Computed values

1. W growth on W(110) by thermal ALD, half-cycle A: WCl5, half-cycle B: O2, doses: 10 Pa for 2 s then 100 Pa for 10 s, with 5 s purges: a mean-field microkinetic model on RPBE//rev-vdW-DF2 (worse than guessing on published processes) (remark: this model missed its lab check; saturation is unsure, as dense layers rebuild the surface; no growth of W, with solid W17O47 favoured; that may be false, as this functional puts deposition too far uphill) net areal density of W atoms added per cycle at 300 °C 0.00 atoms/nm²